Simulation summary

GeNV3 in No. 63, (001)-plane biaxial strain: +3.6%; CHGNet 0.3.0 (machine-learned potential); volume per atom 12.3 Å³/atom
C7H8S in No. 4; DFT (LDA); hole effective mass m_h* harmonically averaged over directions 5.056 m_0
PbBiAsS5 in P-1; hybrid DFT (HSE06); crystallographic density D_x 5.076 g/cm³; average nearest-neighbor distance 2.355 angstrom; unit cell dimension a 6.959 angstrom; b 8.275 angstrom; c 8.521 angstrom; mean first-shell distance at the S site 2.432 angstrom
CrFe2Ru in P4mm; RPA@PBEsol (remark: not the ground state; doubtful: it includes the strain energy of another functional's geometry); formation enthalpy 0.10 eV/atom